First-principles data

DFT (r2SCAN) run on hexagonal Ga₁₁Zn [P6/mmm] finished: average Bader charge of Zn = 0.10 e, average Bader charge of Ga = -0.01 e
DFT (r2SCAN) run on monoclinic Al₃Hf₄N₃Ti₂ [C2/c] finished: average Bader charge of Hf = 1.44 e, average Bader charge of Ti = 1.35 e, average Bader charge of Al = -0.87 e, average Bader charge of N = -1.95 e
r2SCAN+U+rVV10 run on triclinic Cl₅HgMo [P1̄] finished: average Bader charge of Hg = 0.87 e, average Bader charge of Mo = 1.72 e, average Bader charge of Cl = -0.52 e
DFT (r2SCAN) run on Ba3Pt2Cu [Pnma] finished: average Bader charge of Ba = 1.15 e, average Bader charge of Pt = -1.56 e, average Bader charge of Cu = -0.31 e
DFT (r2SCAN) run on trigonal Ni₂RhZn₆ [P3̄m1] finished: average Bader charge of Ni = -0.23 e, average Bader charge of Rh = -0.67 e, average Bader charge of Zn = 0.19 e
r2SCAN+U run on tetragonal F₆K₃Ni [I4/m] finished: average Bader charge of K = 0.90 e, average Bader charge of Ni = 1.74 e, average Bader charge of F = -0.74 e
DFT (r2SCAN) run on tetragonal As₂Bi₂GaNi₇ [I4/mmm] finished: average Bader charge of Ni = -0.08 e, average Bader charge of Ga = 0.42 e, average Bader charge of Bi = 0.26 e, average Bader charge of As = -0.19 e
DFT (r2SCAN) run on Nb12PtAu3 [Pmmm] finished: average Bader charge of Nb = 0.62 e, average Bader charge of Pt = -2.06 e, average Bader charge of Au = -1.79 e
DFT (r2SCAN) run on trigonal AsCHfV [P3̄m1] finished: average Bader charge of Hf = 1.77 e, average Bader charge of V = 1.36 e, average Bader charge of C = -1.98 e, average Bader charge of As = -1.15 e
DFT (r2SCAN) run on orthorhombic In₂O₉Te₃ [Pnma] finished: average Bader charge of In = 2.02 e, average Bader charge of Te = 2.41 e, average Bader charge of O = -1.25 e
DFT (r2SCAN) run on monoclinic Ac₂MnS₆Sn [P2₁/c] finished: average Bader charge of Mn = 1.29 e, average Bader charge of Ac = 2.13 e, average Bader charge of Sn = 1.65 e, average Bader charge of S = -1.20 e
DFT (r2SCAN) run on tetragonal Al₂MgZr₂ [P4/mbm] finished: average Bader charge of Mg = 1.42 e, average Bader charge of Zr = 0.91 e
r2SCAN+rVV10 run on K2NpPuS4 [P2/m] finished: average Bader charge of K = 0.80 e, average Bader charge of Np = 1.89 e, average Bader charge of Pu = 1.80 e, average Bader charge of S = -1.33 e
DFT (r2SCAN) run on Ba2OsO5(OH) [Cm] finished: average Bader charge of Ba = 1.64 e, average Bader charge of Os = 2.69 e, average Bader charge of O = -1.09 e, average Bader charge of H = 0.58 e
DFT (r2SCAN) run on Ti11Co4In9 [Cmmm] finished: average Bader charge of Ti = 1.08 e, average Bader charge of Co = -1.33 e, average Bader charge of In = -0.73 e
r2SCAN+rVV10 run on triclinic C₁₀H₁₃BiCl₂O₂ [P1̄] finished: average Bader charge of H = 0.06 e, average Bader charge of C = 0.13 e, average Bader charge of Bi = 1.65 e, average Bader charge of O = -1.13 e, average Bader charge of Cl = -0.68 e
r2SCAN+rVV10 run on rhombohedral As₂BaSn₂ [R3̄m] finished: average Bader charge of Ba = 1.28 e, average Bader charge of Sn = 0.51 e, average Bader charge of As = -1.15 e
DFT (r2SCAN) run on CaGa7 [C2/m] finished: average Bader charge of Ca = 1.37 e, average Bader charge of Ga = -0.20 e
DFT (r2SCAN) run on rhombohedral Sc₈SeSi₃Te₄ [R3̄m] finished: average Bader charge of Sc = 1.59 e, average Bader charge of Si = -1.99 e, average Bader charge of Te = -1.32 e, average Bader charge of Se = -1.48 e
r2SCAN+rVV10 run on trigonal Cl₆CsTcTl [P3̄1c] finished: average Bader charge of Cs = 0.89 e, average Bader charge of Tl = 0.79 e, average Bader charge of Tc = 1.74 e, average Bader charge of Cl = -0.57 e
DFT (r2SCAN) run on tetragonal Ga₃Ir₄SnSr₂ [P4̄m2] finished: average Bader charge of Sr = 1.42 e, average Bader charge of Ir = -1.22 e, average Bader charge of Ga = 0.46 e, average Bader charge of Sn = 0.65 e
DFT (r2SCAN) run on tetragonal Mg₃NbPt₄ [P4/mmm] finished: average Bader charge of Mg = 1.61 e, average Bader charge of Nb = 1.25 e, average Bader charge of Pt = -1.52 e
r2SCAN+rVV10 run on monoclinic AsBa₃I₂ [C2/m] finished: average Bader charge of Ba = 1.27 e, average Bader charge of As = -1.97 e, average Bader charge of I = -0.92 e
DFT (r2SCAN) run on Pt4Cu [R-3m] finished: average Bader charge of Pt = -0.09 e, average Bader charge of Cu = 0.37 e
r2SCAN+rVV10 run on monoclinic AuBaPtSb₂ [P2₁/m] finished: average Bader charge of Ba = 1.31 e, average Bader charge of Pt = -1.10 e, average Bader charge of Au = -0.63 e, average Bader charge of Sb = 0.21 e
DFT (r2SCAN) run on orthorhombic BiFO [Pbcm] finished: average Bader charge of Bi = 2.06 e, average Bader charge of O = -1.23 e, average Bader charge of F = -0.83 e
DFT (r2SCAN) run on tetragonal FeGdSi [P4/nmm] finished: average Bader charge of Gd = 1.21 e, average Bader charge of Fe = 0.02 e, average Bader charge of Si = -1.22 e
r2SCAN+rVV10 run on Cs3In2H4 [C2/c] finished: average Bader charge of Cs = 0.74 e, average Bader charge of In = -0.01 e, average Bader charge of H = -0.55 e
DFT (r2SCAN) run on tetragonal GeMgPt₄Zn₂ [P4/mmm] finished: average Bader charge of Mg = 1.65 e, average Bader charge of Pt = -0.87 e, average Bader charge of Zn = 0.60 e, average Bader charge of Ge = 0.63 e
DFT (r2SCAN) run on monoclinic Ge₄Se₅Sn [C2/m] finished: average Bader charge of Sn = 0.94 e, average Bader charge of Ge = 0.72 e, average Bader charge of Se = -0.76 e
DFT (r2SCAN) run on rhombohedral AuNa₂Zn₃ [R3̄m] finished: average Bader charge of Na = 0.79 e, average Bader charge of Au = -1.10 e, average Bader charge of Zn = -0.16 e
DFT (r2SCAN) run on triclinic Nb₂V₅W₄ [P1̄] finished: average Bader charge of Nb = 0.14 e, average Bader charge of V = 0.42 e, average Bader charge of W = -0.59 e